According to SevenNet-0 (machine-learned potential), BaSrPb2O6 in Cmmm (remark: without LO-TO splitting) has a highest zone-center phonon frequency of 550 cm-1. At the PW91 level, titanium niobium oxide (TiNbO<sub>4</sub>) in Cmmm shows a density of states within about 0.2 eV of the Fermi level of 0.582 states/eV per atom. Experiment gives unstrained SrTiO3 (Pm-3m) an electronic permittivity of 6.2 (from n squared). At the PBEsol level, cubic SrTiO<sub>3</sub> in Pm-3m (under uniaxial strain of +1% in the [110] direction) shows a lowest optical phonon at the zone centre (negative if imaginary) of -108.5 cm⁻¹ and a mean electronic relative permittivity of 6.390. At the r2SCAN level, lutetium indium nitride (Lu<sub>3</sub>InN<sub>4</sub>) in I4/mmm shows a shear modulus (Hill average) of 132.6 GPa, a Young's modulus (Hill average) of 320.7 GPa, an elastic constant C11 of 351.6 GPa, an elastic constant C12 of 94.95 GPa and an elastic constant C13 of 106.2 GPa.